Calculated properties

Compound  Symmetry  System  Functional  Remark  Result
BaBePH  P3m1  -  r²SCAN  -  bulk modulus 62 GPa
Mg₂C₃  C2/m, No. 12  (100) slab, 14.0 Å film  N12-SX  -  EA 2.60 eV
ZrSn₂S₂Se₄  Cm, No. 8  atomically thin sheet, 2 layers  LDA  doubtful  EA 5.96 eV
BaCu₄P₂  C2/m, No. 12  -  LDA  without LO-TO splitting  top zone-centre optical mode 354 cm-1
Ba₅Mg  C2/m, No. 12  (110) slab, 8.3 Å film  HSE06  -  E_vac − EF 2.34 eV
LaCu7O12  Im-3  neutral Cu vacancy (6-fold site), 40-atom cell  HISS  -  density of states within about 0.4 eV of the Fermi energy 0.128 states/eV per atom
Zr₂TaRh  P4/mmm, No. 123  -  r²SCAN  -  lattice constant a 3.294 Å; c-axis length 6.983 Å
Cs₂Cd₂OSe₂  C2/m, No. 12  P dopant on a Se site, 1 in 8  PBEsol  -  total spin moment ms of the cell 1 Bohr magnetons; maximum local spin moment 0.356 Bohr magnetons